At the HSE06 level, SrTiIrGa (F-43m) shows a calculated band gap of 1.0 eV.
At the PBEsol level, Zn2SnGeP4 (I-4) (+3.6% shear strain between [100] and [001]) shows a calculated band gap of 0.8 eV.
At the PBEsol level, tetragonal GeO2 (I4/m) shows a calculated band gap of 2.9 eV. In the lab, GeO2 (rutile, P42/mnm) shows a band gap of 4.68 eV.
According to HSEsol, In2NP (P3m1) (-1.5% biaxial strain in the (0001) plane) has a calculated band gap of 0.0 eV.
According to HSE06, rock salt AlN (-0.5% biaxial strain in the (001) plane) has a calculated band gap of 6.1 eV. Experiment gives unstrained AlN (phase not stated) a band gap of 6.28 eV (5 K, direct, optical absorption).
According to DD-PBE0, tetragonal Al3As2Sb (I-4m2) (+2.25% biaxial strain in the (110) plane, other dimensions held) has a calculated band gap of 1.4 eV.
At the r2SCAN+D3(BJ) level, rock salt InN shows a calculated band gap of 0.5 eV. As measured, InN (wurtzite, P63mc) has a band gap of 0.69 eV (298 K).
According to HSE03, orthorhombic ordered GdMnSi2.5Ge0.5 (Amm2) has a calculated band gap of 0.0 eV.